Computed values

DFT-r2SCAN run on VTi3Si2Ge2 [Pm] finished: mean distance from the V site to its 7 nearest neighbours = 2.597 Å